Simulation summary

Crystal, Symmetry, Case, Method, Remark, Result
orthorhombic CePdIn4, Cmcm, -, r²SCAN, -, net spin moment 0.2 μB/atom
tetragonal WRu3, I4/mmm, -, PBEsol, -, bulk modulus K 339 GPa
triclinic Sc5Fe, P-1, -, BEEF-vdW, -, calculated bandgap 0.0 eV
Ag3PS4, Pmn21, "C substituting for P, 1 in 4", r²SCAN, -, substitutional energy 3.3 eV
monoclinic In2SnGeTe4, P2/m, "neutral Sn on the Ge site, 32 atoms per supercell", BLYP, -, DOS within ~0.4 eV of EF 0.424 states/eV per atom
Ge2SnF8, -, "neutral Sn on the Ge site in a sheet, 33 atoms per supercell", vdW-DF2, doubtful, conduction band minimum below the vacuum level 3.7 eV
GaAl3P3As, P3m1, "(11-20) surface, 9.7 Å film", LDA, -, E_vac − E_VBM 5.8 eV
monoclinic Al3As2Sb, Pm, "neutral As vacancy defect (site 3 of 4), 48 atoms per supercell, pure elements as reference", r²SCAN, -, defect formation energy 4.5 eV
Sc3Ni7P4, C2/m, -, r2SCAN+rVV10, -, DOS within ~0.4 eV of EF 0.574 states/eV per atom
tetragonal Y2ScGa2, P4/mbm, "Hg at the Ga position, site fraction 1/12", BEEF-vdW, -, DOS within ~0.4 eV of EF 1.084 states/eV per atom
CdHgTe2, I-42d, "(110) surface, 9.2 Å film", HISS, -, calculated bandgap 1.9 eV
ZrTaMo2S8, P-6m2, "neutral Mo vacancy, 36-atom cell", rev-vdW-DF2, -, DOS within ~0.4 eV of EF 0.361 states/eV per atom
tetragonal Fe4Ir, I4/m, -, PBEsol, -, average volume per atom 12 Å³ per atom
TiNbNi2, Imma, -, r²SCAN, -, average volume per atom 14 Å³ per atom
cubic YAg2Al, Fm-3m, "(110) surface, film thickness 4.8 Å", r2SCAN+rVV10, -, DOS within ~0.2 eV of EF 0.461 states/eV per atom
tetragonal Rb2CuAuCl2Br4, I4/mmm, -, DSH, -, calculated largest Eg near the Fermi energy 2.142 eV; calculated gap between the highest occupied and lowest unoccupied levels 1.155 eV